Computed values

r2SCAN meta-GGA gives TiRh4Pt4 in Cm a theoretical VBM–CBM gap of 0.0 eV.